ordered Sn0.5Ge0.5Te2, nanosheet / HSE06+D3(BJ) / computed E_gap: 0.00 eV
tetragonal Nb2Zr (space group I4/mmm) / GGA-PBE / computed E_gap: 0.00 eV
monoclinic WSe3 (tungsten triselenide) (space group P2_1/c) / r2SCAN meta-GGA / computed E_gap: 0.00 eV
trigonal SnIn2Cu9 (space group P-3m1) / GGA-PBEsol / computed E_gap: 0.00 eV
InGaSeTe (space group Cm), -1.5% biaxial strain in the (100) plane / PBE+D3(BJ) / computed E_gap: 0.42 eV
monoclinic ordered Ge0.5Si2.5N4 (space group Pm), -1.6% biaxial strain parallel to (001) / HSE06@PBE / computed E_gap: 5.61 eV
rhombohedral ZnSiO3 (zinc metasilicate) (space group R32), -3% axial strain along [0001] at fixed cross-section / HSE06@PBE / computed E_gap: 5.51 eV
hexagonal yttrium orthoaluminate (space group P6_3/mmc), -2.4% axial strain in the [1-100] direction / TPSS / computed E_gap: 3.92 eV
trigonal In2BiYO6 (space group P-3m1) / HSE06@PBE / computed E_gap: 2.26 eV
hexagonal MnBaS3 (space group P6_3/mmc), alternating spin-up and spin-down (0001) planes / HSE06 hybrid DFT / computed E_gap: 0.90 eV
β-molybdenum disilicide / GGA-PBE (remark: doubtful: the gap is so narrow that the bands may be crossed or inverted) / computed E_gap: 0.05 eV
h-boron nitride, 3 GPa / PBE0 / computed E_gap: 5.18 eV; vs experiment: BN (hexagonal, P63/mmc) at ambient pressure: band gap = 6.0 eV (direct)
SnPbCl4, nanosheet, εxx = +4%, other strain components zero, x ∥ shortest lattice vector / HSE06@PBE (remark: doubtful: the step to a band edge, which was taken from another method's bands, may not hold here) / computed E_gap: 3.25 eV
ThCr2Si2-type Rh2BaAs2, +2% axial strain in the [100] direction / AM05 / computed E_gap: 0.00 eV
AsSbSeTe2, nanosheet / HSE06 hybrid DFT / computed E_gap: 0.77 eV
tetragonal AuNb (space group P4/nmm) / GGA-PBE / computed E_gap: 0.00 eV
trigonal MoCrTa2P4 (space group P3m1) / GGA-PBEsol / computed E_gap: 0.00 eV
rhombohedral SrCa2P2O8 (space group R-3m) / HSE06 hybrid DFT / computed E_gap: 7.49 eV
trigonal ordered In0.5Ga0.5P (space group P3m1), +3% axial strain along [11-20] at fixed cross-section / HSE06@PBE / computed E_gap: 1.21 eV; vs experiment: unstrained In0.5Ga0.5P (alloy, F-43m): band gap = 1.9 eV (298 K, direct, random alloy (disordered Ga/In))
trigonal In2Pb2Se5 (space group P-3m1) / r2SCAN+rVV10 / computed E_gap: 0.30 eV
15R-SiC (space group R3m), -0.5% biaxial strain in the (0001) plane / BLYP+D3(BJ) / computed E_gap: 2.24 eV; vs experiment: unstrained SiC (15R, R3m): band gap = 3.02 eV (0 K, indirect)
alpha-quartz silica (space group P3_221) / GGA-PBE / computed E_gap: 5.68 eV; vs experiment: band gap = 9.0 eV (quartz, approximate)
HfSi2O6 (space group C2) / revPBE / computed E_gap: 5.44 eV
defect chalcopyrite HgGa2S4 (space group I-4), +2% uniaxial strain along [001] / GW (G0W0@PBE) / computed E_gap: 2.68 eV; vs experiment: unstrained HgGa2S4 (I-4): band gap = 2.84 eV (300 K, same data interpreted as direct gap, unpolarized, optical measurements)